Computed values

compound; space group; case; theory; remark; result
aqueous half-reaction [Cu(C2H3N3)(H2O)5]²⁺ + e⁻ ⇌ [Cu(C2H3N3)(H2O)2]⁺ + 3 H2O; -; ligand, in any protonation state: 1,2,3-triazole; PBE0-D3(BJ)/SMD//B3LYP-D4 with 12 explicit outer waters; the method's mean absolute error on like measurements is 0.19 V; E⁰ vs. standard hydrogen electrode 0.52 V
wurtzite GaN; P63mc; vacancy of Ga next to a vacancy of N, charge +2, spin 1, about Cs symmetry, nucleus: Ga with 4 N at 1.92 to 1.95 Å, 1.92 Å from the atom with the most spin, mean of 2 alike; PBEsol on HSE06 geometries; the isotropic part lacks core polarization; "⁶⁹Ga isotropic hyperfine coupling -42.9 MHz; ⁶⁹Ga anisotropic hyperfine parameter b (A∥ = a + 2b) -0.96 MHz"
bare Ru(0001) surface; -; "reaction HfCp(NMe2)3 → C11H22HfN3* + H* (by C-H scission; HfCp(NMe2)3 = (cyclopentadienyl)tris(dimethylamido)hafnium) at a full inhibitor layer of hexafluoroacetylacetone (enol) (bound by Hhfac → C5HO2F6* + ½ H2; 2.5 per nm²), A = 1.57 nm², P = 10 Pa"; transition-state theory on rev-vdW-DF2//r²SCAN+rVV10; "not checked against measurements; an unconfirmed saddle; the inhibitors move aside, over an unknown barrier; with estimated vibrations"; "Arrhenius Ea of the reaction from the adsorbed state at 250 °C 0.57 eV; lg(k/s⁻¹) for the reaction starting from the adsorbed state, 250 °C 2.9; log10 of the fraction of impinging molecules that react at 250 °C -10.6"
alpha-AlF₃ (011̄2), 5-fold coordinated site; -; reaction Al(C2H5)2* + F* + Zn(C2H5)2(g) → Al(C2H5)3* + ZnF(C2H5)(g) at a top Al atom (originally bonded to 5 F), simulation cell with a 1.92 nm² cross-section parallel to the surface; RPBE//r²SCAN+rVV10; "not checked against measurements; a state may be metastable"; reaction energy of the ligand's uptake 0.91 eV
gaseous Mo(NtBu)(NH2)⁺; -; triplet, cation of: amido(tert-butylimido)molybdenum; ωB97X-D3(BJ); -; "shortest distance from the central molybdenum atom to a ligand nitrogen atom 1.677 Å; largest Mo–N separation between centre and ligand 1.910 Å; N-Mo-N bond angle 111 degrees"
the intermediate in the aqueous cleavage of the Si-O bond of Si(OH)-O at a corner of the cage Si4O6, whose other corners bear H (a cluster model of SiO2) by F⁻; -; "3 further explicit waters, etchant at 1 mol/L, associative path; at this point: adduct"; B3LYP-D4/C-PCM; -; "Si-O bond distance (bond to the leaving group) 1.711 Å; Si–F distance to the incoming group 1.692 Å; bond angle between the newly attached and departing groups 91 degrees"
S + Ge system (two neutral atoms in free space); -; lowest-energy state found, zero impact parameter, as a function of c.m. collision energy; scalar-relativistic Hartree-Fock; not checked against measurements; "distance of closest approach at 1000 eV 0.503 Å; distance of closest approach at 3000 eV 0.332 Å"
gas-phase dissociative ionization e⁻ + SiF2(NMe2) → SiF(NMe2) + F⁺ + 2 e⁻; -; -; B2GP-PLYP-D3(BJ)//ωB97X-D3(BJ); not checked against measurements; thermochemical threshold at 0 K 21.85 eV
Al/F co-substituted rutile TiO₂ (1 Ti-site Al and 1 O-site F per 8 f.u.); -; lowest-energy configuration found, (110) film under 0% biaxial strain, space group Cm, ideal rutile axes with a ≤ b, single domain at 0 K and constant strain; r²SCAN+rVV10 with PBEsol's Born charges and ε∞; "this method missed its lab check; the field probably drives it into or near another form; the cell is polar, so this may be a frozen ferroelectric's response; undoped rutile TiO2 comes out much too soft"; "secant permittivity along the film normal between ±1 MV/cm 130; out-of-plane induced polarization at 1 MV/cm (stiffer sense) 6.25 μC cm⁻²; ESD (1 MV/cm, field normal to film, stiffer sense) 2.97 J/cm³"
α-aluminum(III) oxide; -; C(Al)–Oᵢ complex, charge -3, C1 symmetry, local vibrational mode: the highest of 3, shared by the defect's O and C; HSE06 at r²SCAN's lattice; its lab check passed, but had no case like this; mode frequency (harmonic) 1697 1/cm
GaAs(100)-(2×2), ending in As dimers with one H each; -; band of the As-H stretch of AsH bonded to As and two Ga (4 modes per cell), cell covering 1.3 square nanometres; PBEsol; not checked against measurements; infrared intensity I⊥ (per cell, field perpendicular to the surface plane) 31 km/mol
a free-standing (001) film of 10 cation layers cut from brookite (Pbca) TiO2; -; indexed on a 9.2 × 5.4 × 5.1 Å cell, bare; r²SCAN on r²SCAN+rVV10 geometries; "not checked against measurements; these methods wrongly put other TiO2 phases below rutile"; "total energy referenced to the bulk rutile structure (space group P42/mnm) 149.5 meV per cation; bulk transformation energy from rutile (P42/mnm) to the polymorph from which the slab was cut -28.7 meV per cation"